## isolated neutral Fe–Te diatomic system, unrestricted formalism, lowest electronic state obtained
scalar-relativistic MP2 results
remark: less sure, as one determinant describes the pair poorly; unlike r2SCAN's
net number of unpaired spins (1.1 Å apart): 0.00
net number of unpaired spins (1.2 Å apart): 0.00

## isolated neutral Fe–La diatomic system, unrestricted formalism, lowest electronic state obtained
scalar-relativistic r²SCAN results
net number of unpaired spins (0.3 Å apart): 3
net number of unpaired spins (0.35 Å apart): 1
net number of unpaired spins (0.4 Å apart): 1
net number of unpaired spins (0.45 Å apart): 3
net number of unpaired spins (0.5 Å apart): 3
net number of unpaired spins (0.6 Å apart): 1

## an isolated pair of neutral P and Co atoms, lowest electronic state found, spin-unrestricted
scalar-relativistic r²SCAN results
net number of unpaired spins (0.2 Å apart): 0.00
net number of unpaired spins (0.25 Å apart): 2
net number of unpaired spins (0.3 Å apart): 2
net number of unpaired spins (0.35 Å apart): 2
net number of unpaired spins (0.4 Å apart): 2
net number of unpaired spins (0.45 Å apart): 2

## isolated neutral Ba–Os diatomic system, unrestricted formalism, lowest electronic state obtained
scalar-relativistic r²SCAN results
net number of unpaired spins (0.4 Å apart): 2
net number of unpaired spins (0.45 Å apart): 2
net number of unpaired spins (0.5 Å apart): 2
net number of unpaired spins (0.6 Å apart): 2
net number of unpaired spins (0.7 Å apart): 2
net number of unpaired spins (0.9 Å apart): 2

## an isolated pair of neutral Mo and Cd atoms, lowest electronic state found, spin-unrestricted
scalar-relativistic r²SCAN results
net number of unpaired spins (0.8 Å apart): 2
net number of unpaired spins (0.9 Å apart): 2
net number of unpaired spins (1 Å apart): 2
net number of unpaired spins (1.1 Å apart): 2
net number of unpaired spins (1.2 Å apart): 2
net number of unpaired spins (1.3 Å apart): 2

## isolated neutral V–Au diatomic system, unrestricted formalism, lowest electronic state obtained
scalar-relativistic r²SCAN results
net number of unpaired spins (0.7 Å apart): 4
net number of unpaired spins (0.8 Å apart): 4
net number of unpaired spins (0.9 Å apart): 4
net number of unpaired spins (1 Å apart): 4
net number of unpaired spins (1.1 Å apart): 4
net number of unpaired spins (1.2 Å apart): 4

## isolated neutral V–Se diatomic system, unrestricted formalism, lowest electronic state obtained
scalar-relativistic r²SCAN results
net number of unpaired spins (1.2 Å apart): 5
net number of unpaired spins (1.3 Å apart): 3
net number of unpaired spins (1.4 Å apart): 3
net number of unpaired spins (1.5 Å apart): 3
net number of unpaired spins (1.6 Å apart): 3
net number of unpaired spins (1.8 Å apart): 3

## isolated neutral Zn–Pb diatomic system, unrestricted formalism, lowest electronic state obtained
scalar-relativistic Hartree-Fock results
remark: unlike r2SCAN's
net number of unpaired spins (0.35 Å apart): 4